DFT results

Mg<sub>2</sub>Rh<sub>5</sub>SiB<sub>2</sub> (P4/mbm, No. 127)
functional: r²SCAN with the coupling to phonons
electronic heat capacity coefficient calculated with r2SCAN, after any correction for spin-orbit interaction: 4.41 mJ/(mol K²)

BaGa<sub>2</sub>As<sub>2</sub> (P2<sub>1</sub>/c, No. 14)
functional: HSE06, on the structure from r²SCAN+rVV10
optical dielectric constant ε<sub>∞</sub> calculated with HSE06: 11.13

BaPd2S4 (P21/m)
functional: HSE06, on the structure from r²SCAN+rVV10
optical dielectric constant ε<sub>∞</sub> calculated with HSE06: 7.83

MnRu (Pm-3m, No. 221)
functional: r²SCAN
G: 113 GPa
Young's modulus E: 287 GPa